Q: What does hybrid DFT (HSE06) give for Mg1 S3 Zn2 in P31m, trigonal?
A: The computed largest energy gap near the Fermi level is 3.747 eV and the computed energy gap between occupied and unoccupied states is 3.747 eV.